DFT results

Crystal & Case & Method & Remark & Length of the new Ga-F bond in the product [Å] & Length of the new N-H bond in the product [Å] \\
\hline
F/H-terminated GaN(10-10) (one F per surface Ga, one H per surface N) & etch step *Ga + *NH + HF(g) + HF(g) → *Ga-F + *NH-H + HF(g) (HF splitting its H-F bond over Ga and NH, with a second HF as the proton's relay), 0.99 nm² cell & r2SCAN+rVV10 & the product has a lower form & 1.83 & 1.04 \\